| compound | space group | theory | remark | heat of formation [eV/atom] |
|---|---|---|---|---|
| YTi<sub>2</sub>NbO<sub>8</sub> | I-4 | PBE | - | -3.01 |
| CdZnS<sub>2</sub> | R3m | PBEsol | - | -0.68 |
| Cd<sub>3</sub>Y<sub>2</sub>Pb<sub>3</sub> | P-6m2 | PBEsol | - | -0.09 |
| GaAlO<sub>3</sub> | Cm | PW91 | - | -2.42 |
| Ge2Sc2Te5 | P3m1 | r2SCAN | doubtful: it includes the strain energy of another functional's geometry | -0.76 |
| Ge<sub>7</sub>C | R3 | SevenNet-l3i5 (machine-learned potential) | - | 0.33 |
| SnMoN<sub>2</sub>Br<sub>2</sub> | P-6m2 | PBE | - | 0.04 |
| MoFe2Al | I4/mmm | SevenNet-l3i5 (machine-learned potential) | doubtful | -0.25 |